First-principles data

[r²SCAN] Ti₂TaCu₆Pt₃ (space group Pmm2): computed energy gap = 0.00 eV
[GGA-PBE] rock-salt GaAs: computed energy gap = 0.00 eV [lab value: GaAs (zincblende, F-43m): band gap 1.43 eV]
[HSE06] Ca₄GeN₄ (space group P2₁/c): computed energy gap = 2.46 eV
[GGA-PBEsol] Pb4S3Se (space group Pmmm), -3.6% biaxial strain in the (001) plane, other dimensions held: computed energy gap = 0.00 eV